[PBE] (11-20)-oriented BiTlSeTe surface in R3m, #160, t_film = 8.7 Å (remark: doubtful: it includes the strain energy of another functional's geometry): E_surf = 0.24 J m⁻²
[r²SCAN] rutile VO2 in P4_2/mnm, #136: electronic density of states near the Fermi level (within about 0.2 eV) = 0.461 states/eV per atom, spin polarization near EF = 100 %, highest spin magnetic moment among all atomic sites = 1.118 Bohr magnetons